formula, symmetry, system, functional, remark, result
Ca3Hg2, No. 127, r2SCAN structure, PBEsol + Boltzmann transport with a constant relaxation time, the same calculation in r2SCAN missed its lab check on Hall coefficients for a constant mean free path, ordinary weak-field Hall coefficient at 295 K (negative if electron-like) (field along a) -0.375 ×10⁻¹⁰ m³/C; ordinary weak-field Hall coefficient at 295 K (negative if electron-like) (field along c) 5.43 ×10⁻¹⁰ m³/C; ordinary weak-field Hall coefficient at 295 K (negative if electron-like) (averaged over directions) 1.56 ×10⁻¹⁰ m³/C
insertion reaction HfCl4 + SiF2 → Hf(SiClF2)Cl3 in the gas phase, -, -, ωB97M-V on a saddle from the learned potential OrbMol-v2, not checked against measurements; DFT didn't confirm this saddle, "transition-state electronic energy relative to the separated reactants (singlet path, step 2 of 2) -20.5 kJ/mol"
amorphous ternary oxide containing indium and gallium in a mole ratio of 2 to 1, -, "O atom (bonded to 3 In and 1 Ga at 1.87 to 2.26 Å), defect-free, quenched sample 1", HSE06 on r2SCAN geometries, such values missed their lab check; a learned potential made the glass, quadrupole coupling C_Q of ¹⁷O -3.02 MHz
InP, -, "indium-site copper, charge -2, no free-carrier scattering, 1e20 defects/cm³", HSE06 (partly with r2SCAN force constants) + T-matrix and Boltzmann transport, the same calculation in r2SCAN missed its lab check on dopants that give free carriers; the defect's scattering is probably a little low; the change in the bonds probably reaches beyond the atoms calculated, lattice thermal conductivity at 200 K 65.4 W/(m K); lattice thermal conductivity at 400 K 33.8 W/(m K); lattice thermal conductivity at 600 K 21.9 W/(m K)